Simulation summary

crystal  case  method  remark  shortest bond from adsorbate N to surface Ta [Å]  largest change in F-N bond length on adsorption [Å]
NF3 adsorbed on bare Ta(110)  coverage 0.81 per nm², intact  r2SCAN+rVV10  at best metastable, as a reacted form is lower in r2SCAN+rVV10  2.39  0.018